* Ir(111)-(2×2)-O (θ = 1/4, fcc sites), surface Ir atom (bonded to 9 Ir, and to O of the adsorbate; 1.2 Å below the adsorbate-free surface's top heavy atom) beside adsorbed atomic O, 0.98 nm⁻² coverage: r2SCAN+rVV10 shortest bond length Ir-Ir 2.70 Å, longest bond length Ir-Ir 2.76 Å, bond length Ir-O (to the adsorbate) 2.01 Å